Calculated properties

- Hf2ZrN (Cmmm): r2SCAN elastic stiffness constant C44 37.0 GPa, elastic stiffness constant C55 92.6 GPa, elastic stiffness constant C66 109 GPa
- La3AlGe2 (Pnma): r2SCAN Ge 4s electron count per atom (filled states) 1.3, centre of gravity of the occupied Ge 4s states with respect to the Fermi energy -8.31 eV, Ge 4p electron count per atom (filled states) 3.0, centre of gravity of the occupied Ge 4p states with respect to the Fermi energy -2.05 eV
- O6RhTl3 (R-3): r2SCAN shortest Rh–O bond length 2.00 Å, shortest Tl–O bond length 2.25 Å
- Br8Cs6Ra (R-3): r2SCAN+rVV10 shifted to the HSE06 gap real part of the refractive index at 589 nm with the electric field perpendicular to c 1.69, index of refraction for c-polarized light (589 nm) 1.68